First-principles data

At the HSE06 level, Ba1 O6 Sr1 Tc2 (space group P4/mmm, tetragonal) shows a formation energy from the elements of -2.27 eV atom⁻¹.
According to HSE06+D3, Ag2 Co1 S3 Zn1 (space group Cc, monoclinic) has a theoretical E_gap of 2.19 eV.
According to r2SCAN, Cu4ZrTi2O8 (space group P2/m) has a net spin moment of 0.00 μB per atom.
At the r2SCAN level, O5 W3 (space group P-3m1, trigonal) shows a net spin moment of 0.00 μB per atom.
At the r2SCAN+rVV10 level, B2 C1 O6 Sb1 (space group P2_1/c, monoclinic) shows a formation energy from the elements of -1.85 eV atom⁻¹.
According to r2SCAN, rhombohedral trinickel disulphide has a net spin moment of 0.00 μB per atom.
At the r2SCAN level, a (100)-oriented surface of Au1 Re1 Ta6 (space group Pm-3, cubic) shows a specific surface energy of 2.87 J/m^2.
At the HSE06 level, Mg1 N3 Sc1 Zr1 (space group C2/m, monoclinic) shows a theoretical E_gap of 1.57 eV.
At the r2SCAN+U level, B2 O6 V3 (space group Pnnm, orthorhombic) shows a net spin moment of 0.00 μB per atom.
At the r2SCAN+rVV10 level, the (110) surface of GeTe (space group Cmcm) shows a workfunction of 4.24 eV. Measurements on GeTe (R3m) find a work function of 4.8 eV (2e+20 carriers per cm³, p-type, from Al-Al2O3-GeTe junction, tunnelling).
At the r2SCAN level, Mo3C2H (space group P-62m, hexagonal) shows a net spin moment of 0.24 μB per atom.
At the HSE06+D3 level, Tl8In6Se11 (space group Cm) shows a theoretical direct band gap of 1.35 eV, a theoretical SOC-corrected band gap of 1.21 eV, a density ρ of 7.20 g/cm3 and an energy relative to the most stable decomposition products of 40 meV/atom.
At the HSE06 level, Al2 O7 Si1 Sr2 (space group P2_1, monoclinic) shows a theoretical direct band gap of 6.18 eV and a theoretical SOC-corrected band gap of 5.98 eV. Measurements on Al2 O7 Si1 Sr2 (tetragonal, P-421m) find an optical gap of 5.72 eV (powder, host absorption edge, undoped, diffuse reflectance).
According to r2SCAN, ordered Ba0.5Sr0.5In2 (space group Imm2, orthorhombic) has an atomic volume of 31.3 Å³ per atom.
At the r2SCAN level, N4 Ni1 Th4 (space group I4/mmm, tetragonal) shows a mean linear thermal expansion coefficient at 300 K within the full quasi-harmonic approximation (r2SCAN) of 6.8 ppm/K, a degree of cancellation of the positive thermal expansivity contribution by negative-γ phonon modes at T = 300 K (r2SCAN meta-GGA) of 0.00 %, a r²SCAN coefficient of thermal expansion along the direction of lowest expansion at 300 K of 6.4 ppm/K and a highest linear thermal expansivity over all directions at 300 K from r2SCAN of 7.1 ppm/K.
At the r2SCAN+U level, BaFe2TiO6 (space group C2) shows a net spin moment of 0.00 μB per atom.
According to r2SCAN+rVV10, Al1 Ga1 Ni2 S5 (space group P4/nmm, tetragonal) has a largest local moment of 1.42 μ_B, a μ0M of 0.00 T and an energy change from FM to the most stable non-FM ordering of -57 meV per magnetic atom.
According to r2SCAN+DMFT at 600 K with a fixed double counting, O8 Rh3 Ru1 (space group Immm, orthorhombic) (double counting: fixed, bands: r2scan, kelvin: 600) has a spectral weight on magnetic ions normalised to the total at the poorer edge of the DMFT energy gap, assigned 0 if there is no gap or a broad band sets it of 0.00 %.
At the r2SCAN level, a (10-10)-oriented surface of hcp elemental iron shows a workfunction of 5.12 eV. Experimentally, Fe (Im-3m) has a work function of 4.4 eV (photoelectric).
According to r2SCAN, Co1 Ga1 Mn1 V1 (space group F-43m, cubic) has a formation energy from the elements of -0.19 eV atom⁻¹.
At the r2SCAN level, CrTe (space group Fm-3m) shows a density ρ of 6.33 g/cm3, an energy relative to the most stable decomposition products of 46 meV/atom, a crystal binding energy relative to isolated atoms of 3.24 eV atom⁻¹ and a N(EF) of 0.37 per eV per atom.
According to r2SCAN, Li1 Sc1 Sn1 (space group F-43m, cubic) has a bulk modulus B0 of 56 GPa.
According to r2SCAN+U, F4 O1 Rh1 V1 (space group P1, triclinic) has an atomic volume of 11.9 Å³ per atom.
According to r2SCAN+U, Fe5 O15 Ru3 (space group P6_322, hexagonal) has a net spin moment of 0.00 μB per atom.
At the r2SCAN level, Co4 Mo4 Si7 (space group I4/mmm, tetragonal) (no spin) shows an atomic volume of 12.2 Å³ per atom.
According to r2SCAN+D4, As2 Sb2 Te3 (space group R-3m, rhombohedral) has a bulk modulus B0 of 42 GPa.
At the r2SCAN level, C2 W1 Zr1 (space group P4/mmm, tetragonal) shows an atomic volume of 11.5 Å³ per atom.
At the r2SCAN+rVV10 level, MgSiO2(TeO3) (space group R-3) shows a density ρ of 3.82 g/cm3, an energy relative to the most stable decomposition products of 43 meV/atom and a crystal binding energy relative to isolated atoms of 5.26 eV atom⁻¹.
According to r2SCAN+rVV10, LiGdHfO4 (space group Pnma) (remark: the magnetic order is undecided) has a largest local moment of 6.86 μ_B, a μ0M of 0.00 T and an energy change from FM to the most stable non-FM ordering of -1 meV per magnetic atom.
According to r2SCAN, Cd2 Co1 O4 (space group Fddd, orthorhombic) has a bulk modulus B0 of 114 GPa.
According to r2SCAN+rVV10, LiInS2 (space group Pnnm) has a formation energy from the elements of -1.07 eV atom⁻¹.
At the r2SCAN+rVV10 level, the (10-1) surface of NaAuNb4Br4F24 (space group P-1) (remark: perhaps lowered by a distortion) shows a specific surface energy of 0.33 J/m^2.